Computed values

## isolated neutral F–Ir atom pair, lowest-energy state found, separate α and β spatial orbitals
scalar-relativistic r²SCAN results
⟨S²⟩(R = 1.1 Å): 2.02
⟨S²⟩(R = 1.2 Å): 2.02
⟨S²⟩(R = 1.3 Å): 2.03
⟨S²⟩(R = 1.4 Å): 2.04
⟨S²⟩(R = 1.5 Å): 2.04
⟨S²⟩(R = 1.6 Å): 2.06

## first transition state (TS1) along the pathway by which HF breaks the Y–O bond of YCl2(H2O)-OY(OH)2(H2O) (a cluster representing Y2O3) in water, 3 further explicit waters, etchant at 1 mol/L, a path on which the metal first binds the new group; at this point: Y-F forms
B3LYP-D4/C-PCM results
interatomic distance r(Y-O) for the bond to the departing group: 2.239 Å
imaginary frequency magnitude: 104 cm^-1
r(Y–F, forming): 3.029 Å
angle θ between the incipient bond and the bond to the leaving group (LG): 76 degrees

## amorphous Al2O3 with 7.2 OH per nm², reaction O-H* + Mo(NtBu)2(NMe2)2 → O-Mo(NtBu)2(NMe2)* + HNMe2 (Mo(NtBu)2(NMe2)2 = bis(tert-butylimido)bis(dimethylamido)molybdenum) at a full inhibitor layer of aniline (bound by aniline + OH* → C6H6N* + H2O; 4.5 per nm²), less one molecule per cell,, 1.11 nm² cell, gas at 10 Pa
transition-state theory on optB88-vdW//r²SCAN+rVV10 results
remark: not checked against measurements; crowded by its periodic images; from a constrained structure, not a true saddle; one patch of a glass that a learned potential made; the final products' energy is unknown; the slab has a lower form; with estimated vibrations
log₁₀ of the net reaction rate per surface site (s⁻¹) at 150 °C, side reactions ignored: -66.2
log₁₀ of the net reaction rate per surface site (s⁻¹) at 250 °C, side reactions ignored: -54.6
log₁₀ of the net reaction rate per surface site (s⁻¹) at 350 °C, side reactions ignored: -46.7

## reaction Rh(CO)3(g) + e⁻ → Rh(CO)2(g) + CO⁺(g) + 2e⁻
PBE0-D3(BJ)//ωB97X-D3(BJ) results
remark: not checked against measurements
thermodynamic threshold (T = 0 K): 15.43 eV